Computed values

amorphous Al2O3 with 7.2 OH per nm², intact adsorbed 1,3-dimethylimidazol-2-ylidene, coverage 0.90 per nm² | r2SCAN on r2SCAN+rVV10 geometries (remark: one small patch, and a learned potential made the glass; the surface is metastable, as it has a lower form) | ΔE_vac relative to the adsorbate-free surface -1.31 eV
low-cristobalite SiO2 (101) facet terminated by single silanols at 4.9/nm², reacted PF5 (split into F4HOP (with OH from the slab, with no bond to the surface) and F (on Si)), θ = 0.61 nm⁻² | r2SCAN on r2SCAN+rVV10 geometries (remark: other products may be lower) | ΔE_vac relative to the adsorbate-free surface 0.36 eV